Computed values

Formula & System & Method & Remark & Result \\
\hline
Sc(MeCp)3 adsorbed on α-cristobalite SiO2(101) with 4.9 single silanols per nm² & coverage 0.61 per nm², intact & r2SCAN+rVV10 & partly dissociated, with a bond stretched by over 18% & deformation energy of the surface 0.32 eV; deformation energy of the adsorbate 0.74 eV; interaction energy of the deformed adsorbate and surface -2.27 eV \\
Ta(NMe2)5 adsorbed on hydroxylated monoclinic HfO2(001), with 7.6 bridging OH per nm² & coverage 0.95 per nm², intact & r2SCAN+rVV10 & - & deformation energy of the surface 0.03 eV; deformation energy of the adsorbate 0.13 eV; interaction energy of the deformed adsorbate and surface -1.33 eV; nonlocal dispersion term of the adsorption energy -0.93 eV \\
Ru(EtCp)2 adsorbed on bare wurtzite ZnO(10-10) & coverage 0.54 per nm², intact & r2SCAN+rVV10 & - & deformation energy of the surface 0.62 eV; deformation energy of the adsorbate 0.34 eV; interaction energy of the deformed adsorbate and surface -2.43 eV; nonlocal dispersion term of the adsorption energy -0.77 eV \\
HBr on fluorinated α-Al₂O₃(11̄02), terminal F density 8.2 nm⁻², bridging F density 8.2 nm⁻² & coverage 0.82 per nm², intact & r2SCAN+rVV10 & the surface is metastable, as it has a lower form & deformation energy of the surface 0.03 eV; deformation energy of the adsorbate 0.00 eV; interaction energy of the deformed adsorbate and surface -0.27 eV; nonlocal dispersion term of the adsorption energy -0.13 eV; zero-point energy change on adsorption 0.03 eV; highest harmonic wavenumber of the adsorbate 2626 cm-1 \\